First-principles data

compound  space group  functional  remark  heat of formation [eV per atom]
Ga3Al3N4Sb2  P3m1, no. 156  DFT-r2SCAN  -  -0.69
Mn2Pt2Ni7  C2/m  DFT-r2SCAN  doubtful: it includes the strain energy of another functional's geometry  -0.13
MgMoF6  P-31c, no. 163  DFT-r2SCAN  -  -3.12
RhAl3  P63/mmc  DFT-PBEsol  -  -0.63